Calculated properties

- As3 Ga7 N2 P2 in P1, No. 1, N-site S (site 2 of 2), 1 in 4: r2SCAN meta-GGA (remark: doubtful) ΔE_sub -1.0 eV
- Cu1 Ga2 V1 in P4/mmm, No. 123, Cu-site Ag, 1 in 8: DFT (PBEsol) density of states within about 0.4 eV of the Fermi energy 0.458 states/eV per atom
- C2 Te1 Y4 in P21/m, No. 11, neutral Te vacancy, 28-atom cell, from the pure elements: DFT (PBEsol) defect formation energy 3.8 eV
- As1 Sc1 Zr2 in Cmcm, No. 63: DFT-LDA density of states within about 0.4 eV of the Fermi energy 0.922 states/eV per atom
- Na16Ba6N in Im-3m, neutral H interstitial, 46-atom cell: r2SCAN meta-GGA density of states within about 0.4 eV of the Fermi energy 0.696 states/eV per atom
- A15 V3Ni, Ni-site Sb, 1 in 8: DFT-LDA (remark: doubtful: it includes the strain energy of another functional's geometry) ΔE_sub 0.6 eV
- Ag4 As1 In2 Sb1 Se8 in Cm, No. 8: DFT (PBEsol) enthalpy of mixing ΔH_mix from the Aem2 end members Ag2InSbSe4 and Ag2InAsSe4 1.288 meV/atom
- C1 Ge1 Hf1 Zr1 in P-6m2, No. 187, neutral Zr-on-Hf antisite, 32-atom cell: vdW-DF3-opt1 density of states within about 0.4 eV of the Fermi energy 0.373 states/eV per atom
- Pd4 Ti3 in R-3, No. 148, neutral Ti-on-Pd antisite (14-fold site), 28-atom cell, Pd-rich: r2SCAN+SOC defect formation energy 2.4 eV
- Ge1 Nb2 O6 in Cc, No. 9: rev-vdW-DF2 (remark: doubtful: it includes the strain energy of another functional's geometry) formation energy from the elements -2.6 eV/atom
- Mg4 S3 Te1 in P-4m2, No. 115: r2SCAN50 50th-percentile optical transition energy 9.520 eV
- Ag1 Br3 Rb1 in I4/m, No. 87, neutral Ag vacancy (site 1 of 2), 30-atom cell: HSE06 hybrid DFT density of states within about 0.4 eV of the Fermi energy 0.219 states/eV per atom